Simulation summary

Within CCSD(T)//ωB97X-D3(BJ), the gas-phase dissociative electron attachment e⁻ + TaO(NH2)2 → TaO(NH2)⁻ + NH2 (remark: not checked against measurements) is found to have a thermochemical threshold energy at 0 K of 3.49 eV. the gas-phase dissociative ionization e⁻ + GeMe3(NH2) → GeMe2(NH2)⁺ + CH3 + 2 e⁻ was studied in B2GP-PLYP-D3(BJ)//ωB97X-D3(BJ) (remark: not checked against measurements), where its thermochemical threshold energy at 0 K equals 9.19 eV. Within ωB97M-V//ωB97X-D3(BJ), the gas-phase dissociative ionization e⁻ + ZrCl2(OtBu) → ZrCl2⁺ + OtBu + 2 e⁻ (remark: not checked against measurements) is found to have a thermochemical threshold energy at 0 K of 12.60 eV. the process TaH2Cl2(g) + e⁻ → TaHCl2(g) + H⁺(g) + 2e⁻ was studied in r2SCAN-D4//ωB97X-D3(BJ) (remark: not checked against measurements), where its thermochemical threshold energy at 0 K equals 16.55 eV. Within ωB97M-V//ωB97X-D3(BJ), the gas-phase dissociative ionization e⁻ + Hf(SiH3)(OMe)3 → Hf(OMe)3 + SiH3⁺ + 2 e⁻ (remark: not checked against measurements) is found to have a thermochemical threshold energy at 0 K of 10.94 eV. the gas-phase dissociative electron attachment e⁻ + TiEtCl3 → TiCl3⁻ + C2H5 was studied in CCSD(T)//ωB97X-D3(BJ) (remark: not checked against measurements; a large triples correction), where its thermochemical threshold energy at 0 K equals 0.35 eV. the gas-phase EI fragmentation FCN + e⁻ → [CF]⁺ + N + 2e⁻ (parent molecule: cyanogen fluoride) was studied in r2SCAN-D4//ωB97X-D3(BJ), where its thermochemical threshold energy at 0 K equals 16.58 eV. Within ωB97M-V//ωB97X-D3(BJ), the gas-phase dissociative ionization e⁻ + GeMe2(CF3) → GeMe2⁺ + CF3 + 2 e⁻ (remark: not checked against measurements) is found to have a thermochemical threshold energy at 0 K of 9.97 eV.